First-principles data

formula; symmetry; system; method; remark; result
monoclinic gallium oxide; -; N_O-V_Ga associate, in its lowest form at each charge; r2SCAN; "the supercell may bias an open shell's anisotropy; not checked against measurements"; "P_min (q = +3, E_F at VBM), lowest principal value of the elastic dipole tensor P_ij (P > 0 for expansion) -6.0 eV; middle of the three eigenvalues of the elastic dipole P, charge state q = +3, Fermi level pinned at the VBM, P > 0 for expansion -3.2 eV; maximum eigenvalue of the elastic dipole tensor P_ij for q = +3 and E_F = E_VBM (positive = expansive) 5.2 eV"
the gas-phase abstraction ScBr3 + SiH3 → ScBr2 + SiH3Br; -; -; PW6B95-D3(BJ)//ωB97X-D3(BJ); the same calculation in ωB97M-V missed its lab check on transition metals' reaction enthalpies; Δ_rH(298 K) 37.8 kJ mol⁻¹
wurtzite BeO; P63mc; Si on O's site; HSE06; -; emission FWHM at 300 K for hole capture in charge state 0 0.82 eV
tetragonal CNTi2; I4_1/amd, #141; Si_i center, an ordered alloy; r2SCAN; -; "Bader charge on Si 2.81 e; local magnetic moment on Si 0.0 Bohr magnetons; defect relaxation volume 18.7 Å^3; closest Si-N contact 1.75 Å; closest Si-C contact 1.81 Å; closest Si-Ti contact 2.26 Å"
monoclinic-phase HfO2(-111) without adsorbates; -; one impact of a neutral 50 eV Ar atom, incident along the normal, on a line that passes 0.83 Å from O 1.0 Å below the top and 1.46 Å from Hf 1.5 Å below the top, slab at 0 K; RPBE on r2SCAN geometries; "not checked against measurements; one trajectory, not a mean"; ΔE from the pre-impact slab and free projectile to the relaxed slab and everything that left it, at rest 1.13 eV
hexagonal B3BrLa2; P-6m2, #187; r2SCAN structure; r2SCAN + Boltzmann transport with a constant mean free path; "this method missed its lab check; the mean Hall coefficient's sign depends on the scattering that is assumed; the bands' parts of the mean Hall coefficient nearly cancel, so unequal scattering could change even its sign"; "weak-field ordinary Hall coefficient at 295 K with the magnetic field along the a axis -8.33 ×10⁻¹⁰ m³/C; normal Hall coefficient at 295 K in a weak magnetic field parallel to c (negative for n-type conduction) 1.48 ×10⁻¹⁰ m³/C; 295 K ordinary Hall coeff. (low field, avg. over directions, − for electrons, + for holes) -5.06 ×10⁻¹⁰ m³/C"
elementary step C2H6* → 2CH3* on CoSi(100) (Co/Si-terminated); -; -; RPBE//rev-vdW-DF2; not checked against measurements; reaction energy relative to isolated adsorbed species, without coadsorbate interactions 0.22 eV
gaseous MoCpMe(CO); -; name: carbonyl(cyclopentadienyl)(methyl)molybdenum; PBE0-D3(BJ)//ωB97X-D3(BJ); a ground state's spin is unsure; "E(singlet) − E(triplet) 0.16 eV; change in electronic energy from triplet to quintet 0.27 eV"
C6H6 loss from Mo(C6H6)2* to give Mo(C6H6)* and C6H6* on Mo(110) with a pre-existing adlayer of 1.7 C6H6 per nm²; -; 1.75 nm² cell; RPBE//rev-vdW-DF2; "the clean surface's value is doubtful; DFT didn't follow the whole path; it binds differently on the clean surface"; difference in gas-referenced transition-state energy between the covered and clean surfaces (covered − clean) 1.33 eV
adsorbed-state dissociation Al(N(CH3)2)Cl2* → AlCl2* + N(CH3)2* on RhAl(110) terminated by both Al and Rh; -; -; r2SCAN+rVV10//rev-vdW-DF2; this method puts whole depositions too far uphill; reaction energy relative to isolated adsorbed species, without coadsorbate interactions 0.44 eV
F-43m 3C-SiC with 1.56% Sb occupancy of the C site (7.6×10²⁰ cm⁻³); -; periodic array of neutral dopants, at the undoped r2SCAN lattice, no spin-orbit coupling; HSE06 on r2SCAN geometries; not checked against measurements; Fermi level position above the CBM (pristine host, same electron density, compensating jellium) 0.436 eV
SiH4 adsorbed on bare rutile GeO2(110); -; coverage 0.93 per nm², intact; r2SCAN+rVV10; at best metastable, as a reacted form is lower in r2SCAN+rVV10; "E_def,surf 0.08 eV; ΔE_def of the adsorbate 0.04 eV; interaction energy of the deformed adsorbate and surface -0.64 eV; non-local van der Waals contribution to the adsorption energy -0.21 eV; change in zero-point energy upon adsorption 0.05 eV; top harmonic vibrational wavenumber of the adsorbate 2292 cm^-1"
adsorbed NH3 on hydroxylated bixbyite-type In2O3(111), 3.4 bridging OH/nm²; -; coverage 0.56 per nm², intact; ωB97M-V//r2SCAN+rVV10; not checked against measurements; adsorption energy (negative if bound) -1.08 eV
amorphous WO3 with 4.1 OH per nm² (a model of tungsten's native oxide); -; "reaction O-[C5H13O2Si]* + Hf(NMe2)4 → O-Hf(NMe2)3* + [C5H13O2Si]NMe2 (Hf(NMe2)4 = tetrakis(dimethylamido)hafnium) at a full inhibitor layer of trimethoxy(propyl)silane (bound by Si(nPr)(OMe)3 + H* → SiC5H13O2* + CH4O; 2.0 per nm²), 1.46 nm² cell"; r2SCAN+rVV10; "not checked against measurements; from a constrained structure, not a true saddle; its electronic state is in doubt; one patch of a glass that a learned potential made"; energy barrier with respect to the adsorbed state 2.16 eV
gas-phase dissociative ionization e⁻ + Ir(hfac)(C2H4)2 → Ir(hfac)(C2H4) + C2H4⁺ + 2 e⁻; -; hfac: hexafluoroacetylacetonato; ωB97M-V//ωB97X-D3(BJ); not checked against measurements; 0 K thermochemical threshold energy 12.55 eV
Ru adatom at a close-packed W(110) step; -; -; transition-state theory on PBEsol with r2SCAN+rVV10's prefactor; "the same calculation in r2SCAN+rVV10 missed its lab check on barriers; the prefactor is assumed, and may be tenfold off"; "step-down rate per path via exchange with a step-edge atom at 25 °C 6.1e-14 s⁻¹; step-down rate per path via exchange with a step-edge atom at 100 °C 8.1e-09 s⁻¹; step-down rate per path via exchange with a step-edge atom at 250 °C 0.0056 s⁻¹; step-down rate per path via exchange with a step-edge atom at 400 °C 9.8 s⁻¹"
wz-AlN:Zn,Hf with 16.7% Zn and 16.7% Hf as percentages of all cation sites; -; (0001) film at 0% biaxial strain, one quasi-random Al32Zn8Hf8N48 cell, single domain; r2SCAN+rVV10; -; "frozen-ion piezoelectric stress coefficient e33 -0.59 C/m²; piezoelectric tensor component e33, internal-displacement contribution 2.70 C/m²; clamped-ion C33 417 GPa"
gaseous RhClBr⁺; -; triplet, cation of: bromochlororhodium; ωB97X-D3(BJ); a ground state's spin is unsure; zero-point energy E_ZP 0.059 eV
a-Si3N4 with 4.3 NH2 sites and 4.3 NH sites per nm² of surface; -; "C atom (bonded to 3 H and N; one of 8 alike) of intact adsorbed Ti(NMe2)4, coverage 0.86 per nm²"; r2SCAN ΔSCF on r2SCAN+rVV10 geometries; "its lab check passed, but had no case like this; one small patch, and a learned potential made the glass; the surface is metastable, as it has a lower form; partly dissociated, with a bond stretched by over 18%; a bond of the surface opens"; BE(C 1s) relative to E_vac of the surface prior to adsorption (single-line experimental calibration) 290.01 eV
the gas-phase dissociative ionization e⁻ + C2H3 → CH2 + CH⁺ + 2 e⁻; -; parent molecule: vinyl radical; CCSD(T)//ωB97X-D3(BJ); not checked against measurements; 0 K thermochemical threshold energy 17.58 eV
monoclinic ZrO2; P21/c; Ce on Zr's site; HSE06; not checked against measurements; emission FWHM at 300 K for hole capture in charge state -1 0.69 eV
reaction Ru(cymene)(chd)(g) + 8 N2H4(g) → Ru(s) + 16 HCN(g) + 19 H2(g); -; chd: 1,3-cyclohexadiene, cymene: p-cymene; ωB97M(2) with measured sublimation enthalpies; the same calculation in ωB97M-V missed its lab check; enthalpy change of the reaction at 298 K 13.77 eV
amorphous In-Ga oxide (In:Ga = 1:5); -; "In atom (with a share of the trapped electrons; neighbours O at 2.18, 2.18, 2.23 and 2.42 Å; nearest metal Ga at 2.64 Å; 1.52 Å from the defect) at an O vacancy (charge 0; the missing O was bonded to 1 In and 2 Ga; nearest metals In at 1.5 Å, Ga at 1.8 Å, Ga at 2.5 Å, Ga at 3.4 Å and Ga at 3.7 Å)"; r2SCAN; a learned potential made the glass; change in s-orbital occupation in the atomic sphere relative to the same atom in the defect-free structure 0.15
silicon-I; -; Bi_Si-H_i associate, charge 0, atom: Bi with 4 Si at 2.64 to 2.90 Å, part of the defect; r2SCAN ΔSCF; "such values missed their lab check, which had only other elements; one k-point can split like atoms by about 0.3 eV; the frozen core may make Bi's shifts too large"; "Bi 4f core-level binding energy shift relative to substitutional Bi on the Si site in charge state +1 -0.79 eV; Bi 4f initial-state CLS vs. Bi_Si (q = +1) -0.78 eV; final-state contribution to the Bi 4f core-level shift relative to Bi on the Si site in charge state +1 -0.01 eV"
gaseous tetraethyltin (SnEt4); -; Sn atom (bonded to 4 C), isolated molecule; r2SCAN ΔSCF on r2SCAN+rVV10 geometries; its calibration, in a metal, may not carry over; Sn 3d5/2 XPS binding energy on the vacuum scale with single-line experimental calibration 490.81 eV
H-covered Si(001)-2×1; -; "reaction SiHCl3(g) + H* → SiHCl2* + HCl(g) (exchange with a surface group; the two bonds swap partners) at a surface Ge atom next to Si, 2.36 nm² cell"; transition-state theory on HSE06-D3(BJ)//r2SCAN+rVV10; not checked against measurements; "log10 of the reaction rate per free site in s⁻¹ from the gas at 1 Torr and 400 °C -8.2; log10 of the reaction rate per free site in s⁻¹ from the gas at 1 Torr and 600 °C -5.8; log10 of the reaction rate per free site in s⁻¹ from the gas at 1 Torr and 800 °C -4.2; log10 of the reaction rate per free site in s⁻¹ from the gas at 1 Torr and 1000 °C -3.1; base-10 logarithm of the rate constant (s⁻¹) at 400 °C, with the adsorbed state as the initial state 0.0; base-10 logarithm of the rate constant (s⁻¹) at 600 °C, with the adsorbed state as the initial state 3.0"
α-cristobalite SiO2(101) with 4.9 single silanols per nm²; -; "O atom (in CHCl2HfO2; bonded to C and Hf; one of 2 alike) of the adsorbed product of the step O-HfCl3* + HCOOH → O-HfCl2(O2CH)* + HCl (earlier: HfCl4 binds at O-H and loses Cl as HCl), coverage 0.61 per nm²"; r2SCAN ΔSCF on r2SCAN+rVV10 geometries; "its lab check passed, but had no case like this; the product may have lower forms"; "BE(O 1s) relative to E_vac of the surface prior to adsorption (single-line experimental calibration) 538.53 eV; oxygen 1s core-electron binding energy shift (ΔCEBE) from the same level in the substrate 0.56 eV; initial-state O 1s chemical shift referenced to the substrate signal 0.58 eV; final-state (screening) contribution to the O 1s binding energy shift from the substrate line -0.02 eV"
gaseous Co(MeCp)2⁺; -; singlet, cation of: bis(methylcyclopentadienyl)cobalt; ωB97X-D3(BJ); -; "minimum center–ligand bond length r(Co–C) 2.025 Å; center-to-ligand d_max(Co–C) 2.045 Å; MeCp-Co-MeCp angle 180 degrees"
bare Cu(100) substrate; -; ordered monolayer of the amine C18H39N (R-NH2 → RNH2*, R = octadecyl), 3.94 molecules per nm², 1 per cell; rev-vdW-DF2; "this kind of calculation missed its lab check; such tilts were far too large"; chain tilt angle from the surface normal 48 °
CH3CH2CH2* → CH3CH2CH* + H* on Rh(211); -; -; optB88-vdW//rev-vdW-DF2; not checked against measurements; reaction energy relative to isolated adsorbed species, without coadsorbate interactions -0.19 eV
tetragonal dihafnium silicide (Hf2Si); I4/mcm, #140; -; PBEsol + defect scattering theory; "not checked against measurements; this defect holds the excess only above a site fraction of about 1e-06 at 400 °C"; dilute-limit residual resistivity increase per at.% of excess Hf, off-stoichiometry accommodated by Hf antisites on the Si sublattice 80.7 micro-ohm cm
bare RuAl(110) surface; -; "C atom (bonded to 2 H and 2 C; C-C 1.50 to 1.52 Å) of intact adsorbed Ru(EtCp)2, coverage 1.00 per nm²"; PBEsol ΔSCF on r2SCAN+rVV10 geometries; "its lab check passed, but had no case like this; partly dissociated, with a bond stretched by over 18%; at best metastable, as a reacted form is lower"; C 1s XPS peak position on a Fermi-referenced binding-energy scale calibrated with one measured line 285.12 eV